Me2AlCl on silicon(100)-(2×1) with one Br atom on each dimer atom (coverage 0.85 per nm², reacted: split into AlCH3ClBr (with Br from the surface, unbound) and CH3 (on Si), 1 Al-C bond opened) was studied in rev-vdW-DF2//r2SCAN+rVV10 (remark: not checked against measurements; counts from the monomer, though the vapour can be largely dimers; other products may be lower), where its reactive adsorption energy from the gas (negative if exothermic) equals -1.22 eV.
Within rev-vdW-DF2//r2SCAN+rVV10, XeF2 adsorbed on α-cristobalite SiO2(101) with 4.9 single silanols per nm² (coverage 0.61 per nm², reacted: split into XeOHF (with OH from the surface, unbound) and F (on Si), 1 Xe-F bond opened) (remark: the same calculation in r2SCAN+rVV10 missed its lab check; other products may be lower) is found to have a reactive adsorption energy from the gas (negative if exothermic) of -0.76 eV.
adsorbed H₂O on a bare monoclinic HfO₂ (001) surface (coverage 0.95 per nm², reacted: split into OH (on Hf) and H (on O), 1 O-H bond opened) was studied in RPBE-D3//r2SCAN+rVV10 (remark: the surface is metastable, as it has a lower form; other products may be lower), where its reactive adsorption energy from the gas (negative if exothermic) equals -1.80 eV.
Within rev-vdW-DF2//r2SCAN+rVV10, ZnEt2 adsorbed on bare α-Al2O3(0001) (coverage 0.73 per nm², reacted: split into ZnC2H5 (on O) and C2H5 (on Al), 1 Zn-C bond opened) (remark: not checked against measurements; other products may be lower) is found to have a reactive adsorption energy from the gas (negative if exothermic) of -2.16 eV.
ZnMe2 adsorbed on bare W(110) (coverage 0.88 per nm², reacted: split into ZnCH3 (on W) and CH3 (on W), 1 Zn-C bond opened) was studied in rev-vdW-DF2 (remark: the same calculation in r2SCAN+rVV10 missed its lab check; other products may be lower), where its reactive adsorption energy from the gas (negative if exothermic) equals -2.36 eV.
InCl₃ on an unpassivated Ge(100) wafer surface, p(2×2) with buckled dimers (coverage 0.78 per nm², reacted: split into In (unbound) and 3 × Cl (on Ge), 3 In-Cl bonds opened) was studied in RPBE-D3//r2SCAN+rVV10 (remark: the same calculation in r2SCAN+rVV10 missed its lab check; counts from the monomer, though the vapour can be largely dimers; other products may be lower), where its reactive adsorption energy from the gas (negative if exothermic) equals -2.83 eV.